Computed values

* ArCs2PdBr6 (Fm-3m, No. 225): r2SCAN+rVV10 total magnetic moment per atom 0.00 μB/atom
* AlTc2Si2 (I4/mmm, No. 139): GGA-PBEsol total magnetic moment per atom 0.00 μB/atom
* B2 AuCd (Pm-3m): r²SCAN total magnetic moment per atom 0.00 μB/atom
* Rb2H (R-3m, No. 166): r2SCAN+rVV10 total magnetic moment per atom 0.00 μB/atom